ScNiSn (space group P-62m, No. 189), (10-10) slab, 18.5 Å thick by r2SCAN+rVV10 → surface energy per unit area 1.80 J m-2
HfNb2Sb (space group Cmcm) by r²SCAN → lattice parameter a 4.401 Å, b lattice parameter 20.21 Å, unit cell dimension c 3.608 Å
PbCdSn2SeS3 (space group Cm, No. 8) by PBEsol → density 6.330 g cm⁻³, mean NN distance 2.791 Å, lattice parameter a 13.40 Å, b lattice parameter 4.073 Å, unit cell dimension c 7.145 Å, ∠(a, c) of the conventional cell 100.0 degrees
Ba2GaAsP (space group Pmmn, No. 59), (100) slab, 6.4 Å thick by WC → WF 2.70 eV
RhCo2Ni (space group P4mm, No. 99), (110) slab, 7.2 Å thick by PBEsol → WF 4.91 eV
Y5P4S (space group I4/m, No. 87) by TASK → density of electronic states g(E) within roughly 0.2 eV on either side of the Fermi level 0.163 states/eV per atom
Ba2Ga3Al (space group Fmmm), La substituting for Ba (next to 4 Al and 8 Ga), 1 in 8 by HSE06 → substitution energy E_sub -0.50 eV
AuGaTe2 (space group I-42d, No. 122) by LDA → G_H 18.80 GPa, Hill Young's modulus E_H 51.16 GPa, C11 78.06 GPa, C12 55.24 GPa, C13 52.84 GPa, C33 72.66 GPa
pentatantalum trisilicide (space group Fmmm, No. 69), Si-site Cr (9-fold site), 1 in every 12 substituted by HISS → density of electronic states g(E) within roughly 0.4 eV on either side of the Fermi level 0.255 states/eV per atom
Ag4CuNi4 (space group C2/m) by r²SCAN → volume per atom 13.7 A^3/atom
ordered Hf0.5Zr0.5WC2 (space group C2/m, No. 12) by r²SCAN → density of electronic states g(E) within roughly 0.4 eV on either side of the Fermi level 0.275 states/eV per atom
silicon monoselenide (space group Cmc21, No. 36), 2D sheet, 3 monolayers by HSE06+D3 (remark: doubtful) → energy of cleavage 0.19 J m-2